Computed values

Q: What does GGA-PBEsol give for wurtzite AlN alloyed with B at 16.7% of the cation sites ((0001) thin film, in-plane biaxial strain -1%, one Al40B8N48 quasirandom supercell, homogeneous ferroelectric switching along the path through the planar h-BN-like configuration) (remark: not checked against measurements)?
A: The polarisation switching barrier is 392.5 meV per formula unit and the energy difference between the reversed and initial states at fixed dopant positions is 1.1 meV per formula unit.

Task: estimate the HSE06 on r2SCAN+rVV10 geometries result for wurtzite Al0.83Sc0.17N with compensating vacancies on 2.08% of the cation sites and compensating vacancies on 2.08% of the N sites (stress-free, one quasi-random Al39Sc8N47 cell, lowest unconstrained path found for polarization reversal in 48 formula units) (remark: not checked against measurements).
Answer: polarisation switching barrier 62.4 meV per formula unit

Task: estimate the LDA result for polar o-phase ZrO2 (Pca2_1) doped with Sc on 6.25% of cation sites, with 1.56% of the O sites vacant for charge compensation and a further 1.56% vacant uncompensated (zero pressure, single Zr30Sc2O62 SQS realization, lowest switching path found with all atoms free to move independently, 32 f.u.) (remark: not checked against measurements; a path that begins at a vacancy wasn't tried).
Answer: polarisation switching barrier 30.2 meV per formula unit

Task: estimate the r²SCAN result for polar orthorhombic ZrO2 (space group 29) with a cation-site Ti fraction of 12.5% (unstressed, a single quasi-random Zr28Ti4O64 supercell, uniform P reversal in which polar and spacer layers trade places) (remark: not checked against measurements; another path to the same state is lower).
Answer: polarisation switching barrier 31.8 meV per formula unit

Task: estimate the HSE06 on r2SCAN+rVV10 geometries result for wurtzite-structure GaN alloyed with Sc at 16.7% cation-site occupancy, Sc atoms filling entire columns along c (Ga40Sc8N48 cell relaxed to zero stress, P reversal in 48 f.u., lowest-energy path obtained with no constraints imposed) (remark: not checked against measurements).
Answer: polarisation switching barrier 92.9 meV per formula unit

Task: estimate the r2SCAN+rVV10 result for polar orthorhombic ZrO2 (space group 29) with a cation-site Si fraction of 6.25% ((001) film, biaxial strain ε = -1%, one Zr30Si2O64 quasirandom cell, lowest-lying unconstrained +P to −P path found, 32 f.u.) (remark: not checked against measurements; the path passes a structure below both polar states).
Answer: polarisation switching barrier 3.7 meV per formula unit

Q: What does LDA give for polar orthorhombic Hf0.5Zr0.5O2 (space group 29) with a cation-site Ge fraction of 6.25% ((001) film, biaxial strain ε = -3%, one Hf15Zr15Ge2O64 quasirandom cell, lowest-lying unconstrained +P to −P path found, 32 f.u.) (remark: not checked against measurements)?
A: The polarisation switching barrier is 14.2 meV per formula unit.

Task: estimate the GGA-PBEsol result for polar orthorhombic ZrO2 (space group 29) with cation-site Ca at 3.12% and compensating O vacancies on 1.56% of the O sublattice ((001)-oriented film at 0% epitaxial strain, biaxial, one Zr31CaO63 special quasirandom structure, uniform switching through the t-phase) (remark: not checked against measurements).
Answer: polarisation switching barrier 32.4 meV per formula unit, energy difference between the reversed and initial states at fixed dopant positions 12.9 meV per formula unit and switched charge density along c divided by two (Ps) 49.4 μC/cm²